First-principles data

We ran r²SCAN+rVV10 on C22H36CdN6O10S4 in P-1, No. 2 and found that its hole effective mass m_h* at 7° to the [101] axis is 4.3 m₀ and its hole effective mass m_h* at 16° to the [110] axis is 8.5 m₀. When neodymium magnesium ruthenium oxide (Nd2MgRuO6) in P21/c, No. 14 is calculated with r2SCAN meta-GGA (remark: 4f moments left out), the logarithmic derivative of the magnetic moment with respect to volume is 0.08 and the bulk modulus −V(∂P/∂V) is 165 GPa. We ran r2SCAN meta-GGA on intermetallic MgCrRh6 in P4/mmm, No. 123 and found that its net magnetic moment μ is 0.00 μ_B/atom. We ran r2SCAN meta-GGA on intermetallic NdCoGa in Pnma, No. 62 and found that its average net Bader charge per Nd atom is 1.26 e, its average net Bader charge per Co atom is -0.62 e and its average net Bader charge per Ga atom is -0.64 e.